Calculations on TiMo$_2$S$_2$Se$_4$ (P3m1, #156) (under uniaxial strain of -3% in the [1$\bar{1}$00] direction, other dimensions fixed) with r²SCAN+D3(BJ) yield an average nearest-neighbor distance of 2.471 Å, a shortest S–neighbor distance in the first coordination shell of 2.404 Å and a longest S bond length in the first coordination shell of 2.421 Å.

With LDA, we obtain for MnPt$_5$Sb (P4/mmm, #123) (in the MnCu$_5$Sb lattice) a near-Fermi-level density of states (DOS, window half-width ≈ 0.2 eV) of 0.683 states/eV per atom, a spin polarization near the Fermi level of -9.53 %, a maximum spin magnetic moment on a single atom of 3.027 Bohr magnetons and a local orbital moment on the most magnetic species of 0.081 Bohr magnetons.

Calculations on CdSiSbAs (I2$_1$2$_1$2$_1$, #24) with r²SCAN yield an electron effective mass m* of 0.06 m_e.

With r²SCAN+D3(BJ), we obtain for HgInTeI (P3m1) a cell volume per atom of 36.8 Å3/atom.